Q: What does GGA-PBEsol give for a substitutional S impurity at the O site in H4CrO2Cl2 (C2/m, no. 12) (1 out of 6) (remark: not the ground state; doubtful: the cell's symmetry or starting geometry may have kept it from a lower structure)?
A: The ΔE_sub is 3.3 eV.

Task: estimate the mBEEF result for a substitutional Sr impurity at the Ba site (site 1 of 2) in 6H-BaRuO3 (1 out of 6) (remark: doubtful: it includes the strain energy of another functional's geometry).
Answer: ΔE_sub 0.1 eV

Task: estimate the r²SCAN result for a substitutional Zn impurity at the Mg site in MgZr2N3 (Pnma, no. 62) (1 out of 8).
Answer: ΔE_sub 2.4 eV

Q: What does vdW-DF-cx give for a (110) slab of LaOH (F-43m, no. 216) (11.9 Å thick)?
A: The E_vac − E_CBM is 1.7 eV.

Task: estimate the HISS result for InTaO4 (Cmmm).
Answer: calculated electronic band gap 5.0 eV

Q: What does r2SCAN+rVV10+SOC give for Hf substituting for Y (14-fold site) in Y3ZrRh4 (P4/mmm) (1 in 12)?
A: The ΔE_sub is 0.1 eV.

Q: What does GGA-PBEsol give for ScSbO4 (P2_1/c, no. 14)?
A: The V/N is 12 Å^3/atom.

Task: estimate the PBEsol+D3 result for ZnCd4Se5 (I-4).
Answer: median optical transition energy 4.188 eV

Q: What does r²SCAN give for a substitutional O impurity at the N site in Hf4ZnSnN2 (P-6m2, no. 187) (1 out of 8)?
A: The DOS within ~0.4 eV of E_F is 0.347 states/eV per atom.

Q: What does GGA-PBEsol give for ZrPt8 (I4/mmm, no. 139)?
A: The enthalpy of formation is -0.5 eV/atom.

Task: estimate the BEEF-vdW result for the (100) surface of HfZrTa2Si2 (I4mm) (3.8 Å film).
Answer: DOS within ~0.2 eV of E_F 1.375 states/eV per atom

Q: What does HSE give for a (100) slab of CaNiSi3 (I4mm, no. 107) (6.1 Å thick)?
A: The DOS within ~0.2 eV of E_F is 0.372 states/eV per atom.

Task: estimate the WC result for K8BC7 (C222, no. 21) (near configuration) (remark: doubtful).
Answer: calculated widest gap in the density of states around E_F 1.400 eV

Q: What does HSE give for Lu substituting for Y (12-fold site) in Y8Te (P-62m) (1 in 24)?
A: The ΔE_sub is 0.1 eV.

Q: What does MACE-MPA-0 (machine-learned potential) give for MgPb2Sn2S5 (R3m, no. 160) (remark: without LO-TO splitting)?
A: The top zone-centre optical mode is 266 1/cm.

Task: estimate the r²SCAN result for a neutral La vacancy (14-fold site) in La5SnGe2 (Fmmm) (32-atom cell).
Answer: mean radial displacement of the defect's first coordination shell (positive outward) -0.031 angstrom and maximum atomic displacement in the host lattice 0.240 angstrom

Q: What does MACE-MPA-0+D3(BJ) (machine-learned potential) give for a substitutional S impurity at the O site (5-fold site) in Mg6ZrO8 (Fm-3m, no. 225) (1 out of 32)?
A: The ΔE_sub is 3.9 eV.

Task: estimate the r²SCAN result for the (100) surface of MoIr4Cu3Al4 (C2) (8.1 Å film).
Answer: vacuum work function 4.7 eV

Q: What does vdW-DF give for the (11-20) surface of Hf2NiCu3Al2 (P3m1) (10.4 Å film)?
A: The DOS within ~0.2 eV of E_F is 0.603 states/eV per atom.

Task: estimate the r²SCAN result for a substitutional Te impurity at the Cu site in chalcopyrite CuBS2 (1 out of 8).
Answer: lattice parameter a 5.137 angstrom, unit-cell edge length c 8.934 angstrom and per-atom volume change ΔV/V_0 4.760 %

Task: estimate the B1WC result for S substituting for Se (site 6 of 6) in Mg3Cd5Se8 (Pm) (1 in 16).
Answer: calculated widest gap in the density of states around E_F 2.182 eV and calculated energy gap between occupied and unoccupied states 2.182 eV

Q: What does r²SCAN give for a substitutional Sc impurity at the Zr site in Zr2InN MAX phase (1 out of 16)?
A: The DOS within ~0.4 eV of E_F is 0.381 states/eV per atom.

Q: What does rev-vdW-DF2 give for ordered Sr0.5Ca0.5AuGa (P-3m1, no. 164)?
A: The calculated electronic band gap is 0.0 eV.

Task: estimate the HSE result for As substituting for S (next to 4 Bi) in SrBi2S4 (Cmcm) (6.25% As).
Answer: calculated widest gap in the density of states around E_F 0.828 eV, calculated energy gap between occupied and unoccupied states 0.828 eV, cell spin magnetic moment 1 μ_B and maximum local spin moment 0.595 μ_B